Calculated properties

| compound | space group | method | DOS within ~0.4 eV of EF [states/eV per atom] |
|---|---|---|---|
| AuSn2 | Pbca | DFT (PBEsol) | 0.349 |